Simulation summary

Formula, Functional, Calculated band-gap energy [eV]
stannite-type Cu2CoGeSe4, vdW-DF-cx, 0.0